[rev-vdW-DF2] PbGaTe in R3̄m, #166, -0.5% equibiaxial strain in (0001): strain component in the direction normal to (0001) = 0.262 %
[PBE+D3(BJ)] Se in P3₁21, #152, -1.5% equibiaxial strain in (0001): strain component in the direction normal to (0001) = 0.848 %
[PBE] AuMg₃ in P6₃/mmc, #194, -1.6% equibiaxial strain in (0001): strain component in the direction normal to (0001) = 0.762 %
[PBEsol] Co11Pd3 in P3m1, -2.4% biaxial strain in the (0001) plane: strain component in the direction normal to (0001) = 1.575 %
[PBEsol] In3Ga2Sb5 in R3m, -2% biaxial strain in the (0001) plane: strain component in the direction normal to (0001) = 1.194 %
[rVV10] ScGe2GaTe5 in P3m1, +1% biaxial strain in the (0001) plane: strain component in the direction normal to (0001) = -1.400 %
[PBEsol] RuLuB in P6̄2m, #189, -1% equibiaxial strain in (0001): strain component in the direction normal to (0001) = 1.074 %
[r2SCAN] Zr2InC MAX phase in P63/mmc, +1.5% biaxial strain in the (0001) plane: strain component in the direction normal to (0001) = -0.779 %
[PBEsol] ordered MgS₀.₅Te₀.₅ in P3m1, #156, -2% equibiaxial strain in (0001): strain component in the direction normal to (0001) = 2.063 %
[PBEsol] SnTiCd₂O₆ in R3, #146, +1% equibiaxial strain in (0001): strain component in the direction normal to (0001) = -1.049 %
[PBEsol] GeSi₂ in P3̄m1, #164, +2.4% equibiaxial strain in (0001): strain component in the direction normal to (0001) = -0.936 %
[PBE] hexagonal VBaSe₃, -3% equibiaxial strain in (0001): strain component in the direction normal to (0001) = 2.006 %